Simulation summary

Calculations on Ir(hfac)(CO)2* → Ir(hfac)(CO)* + CO* on Ir(111) at 23.0 B per nm² precoverage (1.61 nm² cell, hfac: hexafluoroacetylacetonate) with rev-vdW-DF2 (remark: the layer has a lower arrangement that the search missed; the surface itself rearranges; the layer rearranges into a higher form than its reference, and a lower one may exist; the search may have missed a lower arrangement of the layer) yield a transition-state Ir–C bond length for the bond being broken of 3.44 angstrom, an abs(ν_imag) at the TS, rigid slab of 97 cm^-1, a net atomic Bader charges summed over the adsorbate in the transition state of -2.67 e and a ΔZPE‡ (forward) of -0.06 eV.